First-principles data

When Bi1 Sb1 Se1 Te2 in R3m, No. 160 is calculated with PBE+D3(BJ), the lattice parameter a is 4.245 angstrom, the lattice parameter c is 29.36 angstrom, the theoretical density is 7.230 g cm⁻³, the mean nearest-neighbor separation is 2.981 angstrom and the mean interlayer distance is 9.785 angstrom.
We ran DFT-PBEsol on SrZrPd2Sb2 in R3m and found that its lattice parameter a is 4.548 angstrom and its lattice parameter c is 23.79 angstrom.
When α-Ta5Si3 in I4/mcm is calculated with DFT (LDA), the lattice parameter a is 6.464 angstrom and the lattice parameter c is 11.73 angstrom. As measured, Ta5Si3 (I4/mcm) has a = 9.82 Å (T1, tetragonal).
We ran DFT-PBEsol on zinc replacing gallium (Zn_{Ga}) (site 1 of 3) in Al1 Ga3 P3 Sb1 in P3m1, No. 156 (1 in every 12 substituted) and found that its lattice parameter a is 3.923 angstrom, its lattice parameter c is 13.21 angstrom, its average nearest-neighbor distance at the 4-coordinate dopant site is 2.416 angstrom and its change in average atomic volume is -0.861 %.
We ran DFT-r2SCAN on Al1 Ba1 Si1 in P-6m2, No. 187 and found that its lattice parameter a is 4.303 angstrom and its lattice parameter c is 5.210 angstrom.
When cadmium replacing manganese (Cd_{Mn}) (12-fold site) in Mg2 Mn2 N1 in Cmmm, No. 65 (1 in every 12 substituted) is calculated with DFT-PBE, the lattice parameter a is 6.168 angstrom, the b-axis lattice constant is 6.195 angstrom, the lattice parameter c is 3.768 angstrom, the average nearest-neighbor distance at the 12-coordinate dopant site is 2.988 angstrom and the change in average atomic volume is 1.196 %.
When cadmium replacing indium (Cd_{In}) in As1 Ga1 In1 P1 in I212121, No. 24 (doped with 12.5% cadmium) is calculated with DFT-r2SCAN, the lattice parameter a is 5.773 angstrom, the b-axis lattice constant is 5.776 angstrom, the lattice parameter c is 11.54 angstrom, the average nearest-neighbor distance at the 4-coordinate dopant site is 2.591 angstrom and the change in average atomic volume is -0.177 %.
We ran DFT-PBEsol on cadmium replacing gallium (Cd_{Ga}) (next to 1 As and 3 Sb) in As2 Ga2 In1 Sb1 in P3m1, No. 156 (doped with 25% cadmium) and found that its lattice parameter a is 4.186 angstrom, its lattice parameter c is 10.69 angstrom, its average nearest-neighbor distance at the 4-coordinate dopant site is 2.729 angstrom and its change in average atomic volume is 1.787 %.